| formula | system | theory | remark | E_B (bound if positive) relative to 2 separate interstitial H atoms at 2.1 Å in a-Al2O3, for E_F = E_CBM(a-Al2O3) [eV] |
|---|---|---|---|---|
| V_O with 2 added H near the a-Al2O3/a-SiO2 interface | 5.2 Å into the amorphous Al2O3 from interface 1 | DFT (r2SCAN) | one site in one model; not checked against measurements | -0.37 |